* amorphous phase of InGaZnO$_4$ (270 K/ps quench), Ga atom (bonded to 4 O; 3.90 Å from the defect) at interstitial H (charge -1; as a hydroxyl; nearest metals In at 2.6 Å, In at 2.7 Å, Ga at 2.8 Å, In at 2.8 Å and In at 3.0 Å): HSE06 on r²SCAN geometries (remark: such values missed their lab check; a learned potential made the glass; metals trap two of the electrons, and in HSE06 such forms are almost never as stable as charge +1; includes a lasting rearrangement of the glass) nuclear quadrupole coupling constant C_Q of ⁷¹Ga 14.8 MHz